When Ga4Al2O7 [Cmc2_1] is calculated with G0W0 from r²SCAN, before the exciton, the calculated E_g (G0W0, no excitonic correction) is 5.14 eV.

We ran r2SCAN on KNaBa2B12Se2 [C222_1] and found that its total magnetic moment per atom is 0.00 μB per atom.

We ran the study of adsorption in HSE06+D4 (starting from r²SCAN's structures) on the (100) surface of Sc2Te3 [Fddd] and found that its E_ads of CO (HSE06+D4) is -0.79 eV.

We ran PBEsol, at the ground state's structure on LiYGaPN4 [I-4] and found that its estimated energy of the trivalent cerium 5d state below the bottom of the conduction band is 0.67 eV.

We ran r2SCAN on orthorhombic perovskite NdLuO3 and found that its volume is 14.3 A^3/atom.

We ran r²SCAN+rVV10 on Ge9Se16F4 [P1] and found that its compression modulus is 18 GPa.

When TiTaReAg [P4/nmm] is calculated with r2SCAN, the ρ_calc is 13.18 g/cm3, the atomisation energy per atom is 5.86 eV atom⁻¹ and the density of states at the Fermi level is 0.772 per eV per atom.

We ran r²SCAN+rVV10 on BeCO3 [R-3] and found that its total magnetic moment per atom is 0.00 μB per atom.

We ran r2SCAN on Fe3Co4Al [R-3m] and found that its formation energy is -0.31 eV atom⁻¹.

We ran r2SCAN on Mn3SnBi [R-3m] and found that its ρ_calc is 7.99 g/cm3, its ΔE vs. competing phases is 94 meV per atom, its atomisation energy per atom is 3.01 eV atom⁻¹ and its density of states at the Fermi level is 0.58 per eV per atom.

We ran r²SCAN+U+rVV10 on Ag14Co17Mn4O42 [P3] and found that its ρ_calc is 6.87 g/cm3 and its ΔE vs. competing phases is 78 meV per atom.

When Cs2CrO4 [Pnma] is calculated with r²SCANh, the calculated energy band gap is 4.42 eV.